formula & space group & system & method & remark & result \\
\hline
Y₂ScInN₄ & No. 12 & -1% isotropic strain within the (100) plane & LDA & - & E_strain 3.364 meV atom⁻¹; average in-plane stress (tensile positive) -4.283 GPa \\
Ba2LaNbO6 & C2/m & -2% biaxial strain in the (001) plane & PET-OMAD-S (machine-learned potential) & - & E_strain 5.135 meV atom⁻¹; average in-plane stress (tensile positive) -2.701 GPa \\
Ti₂NbN₃ & No. 71 & +0.75% isotropic strain within the (001) plane & SevenNet-l3i5 (machine-learned potential) & - & E_strain 1.620 meV atom⁻¹; average in-plane stress (tensile positive) 3.418 GPa \\
HfZr₂S₆ & No. 164 & -1.5% isotropic strain within the (0001) plane & LDA & - & E_strain 7.373 meV atom⁻¹; average in-plane stress (tensile positive) -4.198 GPa \\
GeSi₂ & No. 12 & -1.5% isotropic strain within the (001) plane & GFN1-xTB (tight binding) & - & E_strain 5.537 meV atom⁻¹; average in-plane stress (tensile positive) -2.667 GPa \\
Hf₂TiSe₃Te₃ & - & isolated sheet, biaxial in-plane strain ε = +1% & PET-OMAD-S (machine-learned potential) & - & E_strain 1.444 meV atom⁻¹; average in-plane stress σ_2D (+ tensile, − compressive) 0.571 N/m \\
cubic perovskite SrTiO₃ & - & uniaxial strain ε = +1.5% along [111] & SevenNet-l3i5 (machine-learned potential) & - & E_strain 2.085 meV atom⁻¹; σ (uniaxial, tension positive) 3.624 GPa \\
zinc-blende SiGe & F-43m & -0.5% biaxial strain in the (001) plane & GGA-PBEsol & - & E_strain 0.518 meV atom⁻¹; average in-plane stress (tensile positive) -0.735 GPa \\
SnSi₂Ge₃ & No. 44 & +2.4% isotropic strain within the (001) plane & GGA-PBEsol & - & E_strain 9.691 meV atom⁻¹; average in-plane stress (tensile positive) 2.749 GPa \\
Bi₂Sb₄Te₉ & No. 164 & -3% isotropic strain within the (0001) plane & r2SCAN+D3(BJ) & - & E_strain 14.74 meV atom⁻¹; average in-plane stress (tensile positive) -2.430 GPa \\
GaAlNP & No. 156 & uniaxial strain ε = -1.2% along [112̄0] & PET-OMat-S (machine-learned potential) & - & E_strain 1.069 meV atom⁻¹; σ (uniaxial, tension positive) -1.738 GPa \\
ordered Ge₀.₂Si₀.₈C & No. 119 & uniaxial strain ε = -1.2% along [110] & WC & doubtful: it includes the strain energy of another functional's geometry & E_strain 1.915 meV atom⁻¹ \\
LiF₂H & No. 166 & +2% isotropic strain within the (0001) plane & GGA-PBE & - & E_strain 0.822 meV atom⁻¹; average in-plane stress (tensile positive) 1.503 GPa \\
CaIn₂ & No. 194 & +1.5% isotropic strain within the (101̄0) plane & PET-OMat-S (machine-learned potential) & - & E_strain 2.647 meV atom⁻¹; average in-plane stress (tensile positive) 0.984 GPa \\
ordered Sn₀.₂₅Ge₀.₇₅ & No. 186 & uniaxial strain ε = -1.5% along [0001] & GFN1-xTB (tight binding) & - & E_strain 1.693 meV atom⁻¹; σ (uniaxial, tension positive) -1.375 GPa \\
sulvanite-type Cu₃TaSe₄ & - & uniaxial strain ε = -1.5% along [111] & RPBE+U & - & E_strain 0.697 meV atom⁻¹; σ (uniaxial, tension positive) -0.536 GPa \\